First-principles data

Compound & System & Theory & Remark & Result \\
\hline
NiSi$_2$ & close-packed step with a triangular microfacet (type B) between (111) terraces, fluorite structure, unreconstructed, terrace ending in a whole Si-Ni-Si layer, one layer high, from the vicinal (553) surface with terraces 14.3 Å wide, third lowest-energy edge termination in PBEsol at midway chemical potentials, whose least coordinated atom is Si with 4 neighbours, with 1 more Si atom per period than the crystal and its terraces would have & LDA on rescaled PBEsol geometries & rough, as it depends on the slab's thickness; such dipoles came out smaller than the few measured ones & step-induced dipole moment μ per edge repeat (μ > 0 lowers the work function) -0.367 D \\
the gas-phase reaction Ru(EtCp)Me(CO)2 → Ru(EtCp)Me(CO) + CO & - & a collision-limit estimate on CCSD(T)//PBE0-D3(BJ) & not checked against measurements & common logarithm of an upper bound on the high-pressure-limit rate constant in s⁻¹ at 200 °C -3.9; common logarithm of an upper bound on the high-pressure-limit rate constant in s⁻¹ at 300 °C 0.0; common logarithm of an upper bound on the high-pressure-limit rate constant in s⁻¹ at 400 °C 2.8 \\
amorphous multicomponent oxide with In, Ga and Zn cations in a mole ratio of 10:1:1 & O atom (bonded to 2 In, 1 Ga and 1 Zn; to 2 In and 1 Ga without the defect; 2.51 Å from the defect) at an O vacancy holding two H (charge +2; as one H on metal and a hydroxyl; the missing O was bonded to 2 In, 1 Ga and 1 Zn; nearest metals In at 2.1 Å, Zn at 2.2 Å, In at 2.2 Å, Ga at 2.4 Å and Ga at 3.7 Å) & r2SCAN meta-GGA & such values missed their lab check; a learned potential made the glass & ¹⁷O C_Q -3.03 MHz; EFG tensor asymmetry 0.66 \\
gas-phase reaction S(OMe)2 → SH(OMe) + HCHO & - & transition-state theory on ωB97M(2)//PBE0-D3(BJ) & not checked against measurements & lg(k∞/s⁻¹) at T = 200 °C -24.9; lg(k∞/s⁻¹) at T = 300 °C -18.2; lg(k∞/s⁻¹) at T = 400 °C -13.5 \\
H_i in amorphous InGaZnO$_4$ with a low mass density of 5.24 g/cm³ & S4 (168-atom structural model) & HSE06 + transition-state theory with r²SCAN prefactors & a learned potential made the glass; the activation energy is too high, to judge by measurements & log10 defect diffusivity (cm²/s), 100 °C, E$_F$ at conduction band minimum, trapping at q = -1 -18.8; log10 defect diffusivity (cm²/s), 200 °C, E$_F$ at conduction band minimum, trapping at q = -1 -15.4; log10 defect diffusivity (cm²/s), 300 °C, E$_F$ at conduction band minimum, trapping at q = -1 -13.1; log10 defect diffusivity (cm²/s), 400 °C, E$_F$ at conduction band minimum, trapping at q = -1 -11.6 \\
clean Ru(0001) & tetrakis(dimethylamido)hafnium adsorbed on a full inhibitor layer of acetic acid (bound by AcOH → C2H3O2* + ½ H2; 7.6 per nm²), less one molecule per cell,, 1.57 nm² supercell & optB88-vdW//r²SCAN+rVV10 & not checked against measurements & energy of molecular adsorption, with negative values meaning bound -0.79 eV \\
V_O near the interfaces of a Hf$_{0.5}$Zr$_{0.5}$O$_2$/SiO$_2$ bilayer on Si(001) & 0.1 Å into the amorphous Hf0.5Zr0.5O2 from interface 3, the second interface of SiO2 with Hf0.5Zr0.5O2, at a site bonded to 1 Si + 1 Zr & HSE06 hybrid DFT & one site in one model & spin-only total magnetic moment of the supercell, charge state +1 1 μB; smallest Si-Zr spacing across the vacancy for defect charge +1 4.72 Å; largest Hirshfeld atomic magnetic moment, on Si, in charge state +1 0.62 μB \\
wurtzite-type AlN with In substituting 16.7% of the cations in c-axis-oriented columns & stress-free conditions, Al$_{40}$In$_8$N$_{48}$ computational cell, 48 formula units reversing polarization by the lowest-barrier unconstrained path located & HSE06 on r²SCAN+rVV10 geometries & - & computed electronic band gap (at the transition state) 4.03 eV \\